[r2SCAN meta-GGA] SrNi2As2 (space group P4/nmm, tetragonal): ⟨q_Bader⟩(Sr) = 1.38 e, ⟨q_Bader⟩(Ni) = -0.07 e, ⟨q_Bader⟩(As) = -0.62 e